compound, system, functional, remark, result
F-43m InSb host with beryllium incorporated at 3.12% of the indium lattice positions (4.5×10²⁰ cm⁻³), "neutral dopant superlattice, r2SCAN+rVV10 cell parameters of the undoped host", DFT-r2SCAN, not checked against measurements, change from spin-orbit coupling in the Fermi level's depth in the band (undoped host with as many holes in rigid bands) 0.161 eV
F-43m BAs host with germanium incorporated at 1.56% of the boron lattice positions (5.7×10²⁰ cm⁻³), "periodic arrangement of neutral dopant atoms, cell size and shape as in the undoped r2SCAN bulk", DFT-r2SCAN, not checked against measurements, change from spin-orbit coupling in the Fermi level's depth in the band (undoped host with as many electrons in rigid bands) -0.001 eV
α-Ga2O3 (R-3c) with Ce on 6.25% of the Ga sites (2.6×10²¹ cm⁻³), "periodic array of neutral dopants, at the undoped r2SCAN lattice", DFT-r2SCAN, "not checked against measurements; dopant states pin the Fermi level, so the carrier count is an estimate", change from spin-orbit coupling in the Fermi level's depth in the band (undoped host with as many electrons in rigid bands) 0.000 eV
F-43m SiGe host with beryllium incorporated at 3.12% of the germanium lattice positions (7.3×10²⁰ cm⁻³), "neutral dopants arranged periodically in an ordered alloy, cell fixed to the undoped r2SCAN cell", DFT-r2SCAN, not checked against measurements, change from spin-orbit coupling in the Fermi level's depth in the band (undoped host with as many holes in rigid bands) 0.056 eV
ZnO (space group P63mc) with 2.08% Ge occupancy of the Zn sites (8.8×10²⁰ Ge atoms per cm³), "ordered neutral dopants, r2SCAN lattice parameters of the pristine host, site symmetry 3m", DFT-r2SCAN, not checked against measurements, change from spin-orbit coupling in the Fermi level's depth in the band (undoped host with as many electrons in rigid bands) 0.000 eV
P-4m2 InAlP2 doped with 1.4×10²¹ cm⁻³ Cd (12.5% of the Al sites), "neutral dopants arranged periodically in an ordered alloy, cell fixed to the undoped r2SCAN cell", DFT-r2SCAN, not checked against measurements, change from spin-orbit coupling in the Fermi level's depth in the band (undoped host with as many holes in rigid bands) 0.026 eV
cubic ZnS (F-43m) with Cl on 3.12% of the S sites (8.0×10²⁰ cm⁻³), "periodic array of neutral dopants, at the undoped r2SCAN lattice", DFT-r2SCAN, not checked against measurements, change from spin-orbit coupling in the Fermi level's depth in the band (undoped host with as many electrons in rigid bands) -0.001 eV
GaAlAs2 (P-4m2) with Zn on 12.5% of the Ga sites (1.4×10²¹ cm⁻³), "ordered alloy, periodic array of neutral dopants, at the undoped r2SCAN lattice", DFT-r2SCAN, not checked against measurements, change from spin-orbit coupling in the Fermi level's depth in the band (undoped host with as many holes in rigid bands) 0.094 eV
Ta-doped anatase TiO2 (I41/amd) with 6.25% of the Ti sites substituted (1.8×10²¹ cm⁻³), "periodic arrangement of neutral dopant atoms, cell size and shape as in the undoped r2SCAN bulk", DFT-r2SCAN, not checked against measurements, change from spin-orbit coupling in the Fermi level's depth in the band (undoped host with as many electrons in rigid bands) 0.000 eV
F-43m GaSb host with selenium incorporated at 3.12% of the antimony lattice positions (5.5×10²⁰ cm⁻³), "neutral dopant superlattice, r2SCAN+rVV10 cell parameters of the undoped host", DFT-r2SCAN, not checked against measurements, change from spin-orbit coupling in the Fermi level's depth in the band (undoped host with as many electrons in rigid bands) -0.003 eV
"lanthanum-doped cubic SrTiO3 (space group Pm-3m), 3.7% Sr-site substitution, 6.2×10²⁰ cm⁻³", "periodic arrangement of neutral dopant atoms, cell size and shape as in the undoped r2SCAN bulk", DFT-r2SCAN, not checked against measurements; forms that distort the whole host were lower, change from spin-orbit coupling in the Fermi level's depth in the band (undoped host with as many electrons in rigid bands) 0.009 eV
2H-MoS2 (P63/mmc) with Nb on 3.12% of the Mo sites (5.8×10²⁰ cm⁻³), "bulk layered crystal, periodic array of neutral dopants, at the undoped r2SCAN+rVV10 lattice", r2SCAN on r2SCAN+rVV10 geometries, not checked against measurements, change from spin-orbit coupling in the Fermi level's depth in the band (undoped host with as many holes in rigid bands) 0.000 eV